Calculated properties

formula  space group  case  method  remark  result
an adatom of F on free-standing monolayer SnS (puckered)  -  -  dielectric-dependent range-separated hybrid r2SCAN  such values missed their lab check  trap level Et − Ev (−/+) 1.32 eV; trap depth Ec − Et (−/+) 1.76 eV; absolute (+1/-1) transition level (vacuum level = 0) -4.35 eV
the gas-phase reaction Hf(N(CH3)2)3Cp → Hf(CH3NCH2)(N(CH3)2)Cp + HN(CH3)2  -  -  PBE0-D3(BJ)  the same calculation in ωB97M-V missed its lab check on main-group barriers; the saddle lies below the separated products  enthalpy of activation at 298 K for a single step 126.2 kJ/mol; activation entropy at 298 K and 1 bar (one step) -21 J/(mol K)
ZnInGaO4  R3m  Li on the Zn site (LiZn), ordered cell, q = -1, no phonon-electron scattering, n_def = 1e20 cm⁻³, isotropic average  r2SCAN + T-matrix and Boltzmann transport  this method missed its lab check on dopants that give free carriers; the defect's scattering is probably a little low; the real, disordered material conducts heat much less well; probably a little high, from the phonon mesh  lattice thermal conductivity reduction at 300 K 10 %; defect contribution to the thermal resistivity at 300 K 4.5 m K/kW
non-crystalline In–Ga–Zn oxide with [In]:[Ga]:[Zn] = 4:2:3  -  O atom (bonded to 2 In and 1 Ga; 2.50 Å from the defect) at interstitial H (charge +1; as a hydroxyl; nearest metals Zn at 2.5 Å, In at 2.6 Å, Ga at 2.6 Å, In at 3.3 Å and Ga at 3.4 Å)  r²SCAN  such values missed their lab check; a learned potential made the glass; includes a lasting rearrangement of the glass  NQCC C_Q for ¹⁷O 4.87 MHz; quadrupolar asymmetry parameter ηQ 0.88
HfO2  Pca21  F on the O site (FO), 3-fold Hf-coordinated O site, mean distance 2.10 Å, total magnetic moment 0 μB for q = +1 and 1 μB for q = 0  r²SCAN  one charge is never the lowest (negative U); such energies were too low in their lab check  vertical defect-to-conduction-band transition energy, initial charge 0 1.27 eV; vertical emission energy for radiative hole capture at charge state 0 3.67 eV
ZrCuGa  P63/mmc  r2SCAN-optimized geometry  r2SCAN + SOC + Boltzmann transport with a constant mean free path  not checked against measurements; the lattice has imaginary phonons at 295 K in one or more functionals  transverse orbital magnetoresistance Δρ/ρ at Bλ = 100 T nm (averaged over three axes) 2.2 %; transverse orbital magnetoresistance Δρ/ρ at Bλ = 1000 T nm (averaged over three axes) 42 %; orbital magnetoresistance with field parallel to current (average of three axes, B times mean free path = 100 T nm) 1.0 %; orbital magnetoresistance with field parallel to current (average of three axes, B times mean free path = 1000 T nm) 17 %
HCl adsorbed on hydroxylated m-ZrO2(001), 7.5 bridging OH nm⁻²  -  coverage 0.93 per nm², reacted: split into Cl (on Zr) and H (on O), 1 Cl-H bond opened  r2SCAN+rVV10  not checked against measurements; other products may be lower  adsorption energy of the reacted state relative to the gas-phase molecule (negative if exothermic) -1.54 eV
second transition state in the aqueous cleavage of the Si-O bond of Si(CH3)(OH)2-OSiH3 (a cluster model of a low-k organosilicate) by water (helped by NH3)  -  3 further explicit waters, etchant at 1 mol/L, associative path; at this point: Si-O breaks  ωB97M-V/SMD//B3LYP-D4  -  Si-O Wiberg bond order (bond to the leaving group) 0.24; IAO-derived charge of the silicon center 1.79 e; partial charge on the leaving oxygen from intrinsic atomic orbital analysis -1.05 e
gaseous GeH3(NEtMe)  -  name: (ethylmethylamino)germane  CCSD(T)//ωB97X-D3(BJ)  not checked against measurements  ionization energy without geometry relaxation 8.32 eV; adiabatic ionization energy (AIE) 7.71 eV
amorphous Al2O3 surface with an OH density of 7.2 nm⁻²  -  reaction [C2H5O]* + Mo(NtBu)2(NMe2)2 → NMe2* + [C2H5O]Mo(NtBu)2(NMe2) (Mo(NtBu)2(NMe2)2 = bis(tert-butylimido)bis(dimethylamido)molybdenum) at a full inhibitor layer of ethanol (bound by EtOH + OH* → C2H5O* + H2O; 5.4 per nm²), supercell area of 1.11 nm²  r2SCAN+rVV10  not checked against measurements; in the adsorbed product the ligand only bridges to the surface; one patch of a glass that a learned potential made; the slab has a lower form  reaction energy from the separated reactants to the adsorbed products 0.62 eV
MgCp2 adsorbed on Si0.5Ge0.5(100)-(2×1), with one H on each dimer atom  -  intact molecule, surface coverage 0.82 nm^-2  r2SCAN+rVV10  one random arrangement of the alloy  surface deformation energy 0.00 eV; energy cost of distorting the adsorbate from its free geometry to its adsorbed geometry 0.00 eV; interaction energy between the deformed adsorbate and the deformed surface -0.49 eV; change in nonlocal dispersion energy on adsorption -0.39 eV
non-crystalline In–Ga–Zn oxide with [In]:[Ga]:[Zn] = 3:1:1  -  Ga atom (bonded to 4 O at 1.84 to 2.00 Å), quenched structure 4, no defects  r²SCAN  such values missed their lab check; a learned potential made the glass  quadrupole interaction constant C_Q of the ⁷¹Ga nucleus 24.4 MHz; quadrupolar asymmetry parameter ηQ 0.19
gas-phase reaction [Al(OEt)3]2 → 2 Al(OEt)3  -  -  a collision-limit estimate on r2SCAN-D4//PBE0-D3(BJ)  not checked against measurements  common logarithm of an upper bound on the high-pressure-limit rate constant in s⁻¹ at 200 °C -10.1; common logarithm of an upper bound on the high-pressure-limit rate constant in s⁻¹ at 300 °C -4.7; common logarithm of an upper bound on the high-pressure-limit rate constant in s⁻¹ at 400 °C -0.9
the reaction Mo(CH2CHCH2)Cp(CO)2* + H* → MoCp(CO)2* + CH3CHCH2* on Mo(321)  -  -  r2SCAN+rVV10//rev-vdW-DF2  the same calculation in rev-vdW-DF2 missed its lab check; the saddle is only one stage's, and another may be higher; a lower path, on which other bonds change too, may exist; the barrier may be far too high, as the path may not begin at the reactant's lowest pose; DFT didn't follow the whole path  Ea relative to separately adsorbed reactants 2.19 eV
the gas-phase dissociative electron attachment e⁻ + AuMe(CO) → Au(CO)⁻ + CH3  -  -  B2GP-PLYP-D3(BJ)//ωB97X-D3(BJ)  not checked against measurements  thermochemical threshold Eth(0 K) 1.81 eV
pristine (010) facet of β-phase Ga2O3  -  O atom (in ClMoO2; bonded to Mo) of the adsorbed product of the step MoO2Cl2 → MoO2Cl* + Cl*, coverage 0.73 × 10¹⁴ cm⁻²  r2SCAN ΔSCF on r2SCAN+rVV10 geometries  its lab check passed, but had no case like this; the surface is metastable, as it has a lower form; the product may have lower forms  initial-state O 1s chemical shift referenced to the substrate signal 1.54 eV
gaseous S(O)H2⁺  -  doublet, cation of: dihydridooxosulfur  ωB97X-D3(BJ)  -  harm. freq. (mode 1/6, ascending) 669 1/cm; harm. freq. (mode 2/6, ascending) 934 1/cm; harm. freq. (mode 3/6, ascending) 1066 1/cm; harm. freq. (mode 4/6, ascending) 1228 1/cm; harm. freq. (mode 5/6, ascending) 2551 1/cm; harm. freq. (mode 6/6, ascending) 2592 1/cm
gas-phase reaction MnCp(C2H4)(CO)2 → MnCp(CO)2 + C2H4  -  -  a collision-limit estimate on PBE0-D3(BJ)  not checked against measurements; a ground state's spin is unsure  common logarithm of an upper bound on the high-pressure-limit rate constant in s⁻¹ at 200 °C 7.1; common logarithm of an upper bound on the high-pressure-limit rate constant in s⁻¹ at 300 °C 9.3; common logarithm of an upper bound on the high-pressure-limit rate constant in s⁻¹ at 400 °C 10.9
the gas-phase ion-pair formation e⁻ + Ag(PH3) → Ag⁻ + PH3⁺ + e⁻  -  -  ωB97M-V//ωB97X-D3(BJ)  not checked against measurements  thermochemical threshold Eth(0 K) 8.92 eV
MoF4Cl + Cl⁻ channel of DEA to gaseous MoF4Cl2  -  -  PBE0-D3(BJ)//ωB97X-D3(BJ)  not checked against measurements  thermochemical threshold Eth(0 K) -1.72 eV
H-precovered AlN(0001)  -  reaction GaCl3(g) + H* → GaCl2* + HCl(g) (exchange with a surface group; the molecule's Cl atom bonds to the surface group's H atom, and the rest of the molecule stays on the surface) at a surface Al atom, three out of four top-layer atoms carry H, 1.00 nm² simulation cell  transition-state theory on ωB97M-V//r2SCAN+rVV10  not checked against measurements  log10(rate/s⁻¹) per free site from the gas at 1 Torr, 1100 °C 2.4; log10(rate/s⁻¹) per free site from the gas at 1 Torr, 1350 °C 2.4; log10(rate/s⁻¹) per free site from the gas at 1 Torr, 1600 °C 2.4; log k (base 10, s⁻¹) referenced to the adsorbed state, T = 1100 °C 6.3; log k (base 10, s⁻¹) referenced to the adsorbed state, T = 1350 °C 7.4; log k (base 10, s⁻¹) referenced to the adsorbed state, T = 1600 °C 8.2
Cu2O(100) with 5.6 bridging OH/nm² (model of native copper oxide)  -  tricarbonyl(trimethylenemethane)ruthenium adsorbed on a full inhibitor layer of aniline (bound by aniline + OH* → C6H6N* + H2O; 4.2 per nm²), supercell area of 1.43 nm²  transition-state theory on optB88-vdW//r2SCAN+rVV10  not checked against measurements; with estimated vibrations  log10(k_des/s⁻¹) for molecular desorption at 150 °C 11.2; log10(k_des/s⁻¹) for molecular desorption at 250 °C 12.4
non-crystalline In–Ga–Zn oxide with [In]:[Ga]:[Zn] = 1:3:2  -  Zn atom (with a share of the trapped electrons; neighbours O at 1.92, 2.04 and 2.10 Å; nearest metal In at 2.52 Å; 4.68 Å from the defect) at an O vacancy holding one H (charge -1; as H on metal; the missing O was bonded to 1 In, 1 Ga and 2 Zn; nearest metals Ga at 1.5 Å, Zn at 1.9 Å, Zn at 2.6 Å, In at 2.7 Å and Ga at 3.6 Å)  r²SCAN  a learned potential made the glass; it may ionize in a larger cell; metals trap two of the electrons, and in HSE06 such forms are almost never as stable as charge +1  gain ΔNs in sphere-integrated s-state occupation, referenced to the same atom in the defect-free system 0.09
amorphous SiO2 with 4.1 Si-CH3 per nm²  -  O atom (in CO2; bonded to C, and to Si of the surface) of reacted CO2 (turned into C2H3O2 (with CH3 from the slab, on Si)), coverage 0.69 per nm²  HSE06 ΔSCF on r2SCAN+rVV10 geometries  not checked against measurements; one small patch, and a learned potential made the glass; other products may be lower  EB(O 1s) − EB(O 1s, O bonded to C in CO2 gas) -3.51 eV
Ru substituting for Ni at the Σ3 (112)[1-10] symmetric tilt grain boundary in CsCl-type NiAl  -  with 1.24 solute atoms per square nanometre  r²SCAN  not checked against measurements  segregation energy from the same sort of site in bulk NiAl (negative if bound) at the most stable site -0.11 eV
gas-phase dissociative electron attachment e⁻ + MeCp → C5H4 (SMILES [C]1C=CC=C1) + CH3⁻  -  parent molecule: methylcyclopentadienyl radical  CCSD(T)//ωB97X-D3(BJ)  not checked against measurements  thermochemical threshold Eth(0 K) 4.41 eV
SiI2* dissociation to SiI* + I* on the NiSi(111) surface exposing both Ni and Si  -  -  optB88-vdW//rev-vdW-DF2  not checked against measurements; the surface itself rearranges; a bond is so stretched that an adsorbate may be little more than its pieces  energy of reaction with all species adsorbed separately -0.82 eV
reaction MoCp2* → Mo(Cp)* + (Cp)* on Si-terminated tetragonal MoSi2(112)  -  -  rev-vdW-DF2  this method puts whole depositions too far uphill; the surface itself rearranges  energy of reaction with all species adsorbed separately -1.89 eV
Ru(0001) (clean surface)  -  reaction [C4H9S]* + Hf(NMe2)4 → NMe2* + [C4H9S]Hf(NMe2)3 (Hf(NMe2)4 = tetrakis(dimethylamido)hafnium) at a full inhibitor layer of butanethiol (bound by BuSH → C4H9S* + ½ H2; 5.7 per nm²), supercell area of 1.57 nm²  r2SCAN+rVV10  not checked against measurements; a surface atom is drawn up, over an unknown barrier; an inhibitor lifts off the surface, over an unknown barrier; from a constrained structure, not a true saddle  ETS − E(separated reactants) 4.79 eV; energy barrier with respect to the adsorbed state 5.37 eV
rocksalt MgO  -  Sn on the Mg site (SnMg), neutral charge state  r²SCAN  -  off-center displacement of Sn 0.00 Å
non-crystalline In–Ga–Zn oxide with [In]:[Ga]:[Zn] = 1:1:4  -  Zn atom (neighbours O at 1.88, 1.97, 2.03 and 2.17 Å; H at 1.83 Å; nearest metal Zn at 2.84 Å; 1.83 Å from the defect) at interstitial H (charge 0; as H on metal; nearest metals Zn at 1.8 Å, Zn at 2.1 Å, Ga at 2.4 Å, Zn at 2.4 Å and Zn at 2.9 Å)  LAK on r2SCAN geometries  a learned potential made the glass; this form is never the stable one in HSE06  site-projected s spin magnetisation (PAW sphere) -0.009 electrons; p contribution to the atom's net spin in its projector augmented-wave (PAW) sphere -0.001 electrons; on-site d spin population (PAW sphere) 0.065 electrons
amorphous In-Ga oxide (In:Ga = 1:5)  -  Ga atom (bonded to 4 O; 3.25 Å from the defect) at an O vacancy holding two H (charge 0; as two H on metals; the missing O was bonded to 3 Ga; nearest metals Ga at 2.0 Å, Ga at 2.0 Å, Ga at 2.5 Å, Ga at 3.2 Å and Ga at 3.6 Å)  HSE06 on r2SCAN geometries  such values missed their lab check; a learned potential made the glass  quadrupole interaction constant C_Q of the ⁷¹Ga nucleus 14.2 MHz